Computed values

When GeSiO4 (P3_121) (wavelength: 193, thickness: 2000, diameter: 80, bias: 5, gap: HSE06, bands: semilocal) is calculated with a photodiode's simulation (drift-diffusion, with HSE06's gap and AMSET on r2SCAN's bands), the quantum efficiency η at λ = 193 nm is 0.00 % and the η × f_3dB is 0.00 GHz.
When Li2SiO3 (Cmc2_1) (wavelength: 193, thickness: 2000, diameter: 50, bias: 3, gap: HSE06, bands: semilocal, hole mobility: 1) is calculated with a photodiode's simulation (drift-diffusion from r2SCAN and HSE06, with an input set by hand) (remark: with an input set by hand), the quantum efficiency η at λ = 193 nm is 0.00 % and the η × f_3dB is 0.00 GHz.